First-principles data

* BaTaO3 (space group Pm-3m, no. 221): GGA-PBEsol bulk modulus 196 GPa
* MnCd2 (space group P4/mmm, no. 123): GGA-PBEsol (remark: not the ground state) bulk modulus 62 GPa
* FePt6Pd (space group I4/mmm, no. 139): MACE-MPA-0 (machine-learned potential) bulk modulus 236 GPa
* Ba2Pd6SiAs (space group R-3m, no. 166): PET-OMat-S (machine-learned potential) bulk modulus 83 GPa
* ZrCoNiCu (space group Pmmm, no. 47): SevenNet-0 (machine-learned potential) bulk modulus 129 GPa
* SrYAuSe3 (space group Cmcm, no. 63): PET-OMAD-S (machine-learned potential) bulk modulus 50 GPa
* Mn3NiAl4 (space group Fmmm, no. 69): PET-OMat-S (machine-learned potential) bulk modulus 117 GPa
* Lu3Ru2Zn4 (space group C2/m, no. 12): r²SCAN bulk modulus 95 GPa
* OsIn3 (space group P42/mnm, no. 136): HSE bulk modulus 107 GPa
* Ca2PbO3 (space group P-3m1, no. 164): LDA bulk modulus 123 GPa
* Cd5HgSe4Te2 (space group P3m1, no. 156): PET-OMat-S+D3(BJ) (machine-learned potential) bulk modulus 45 GPa
* Mg2VTaN4 (space group P2/m, no. 10): SevenNet-0 (machine-learned potential) bulk modulus 196 GPa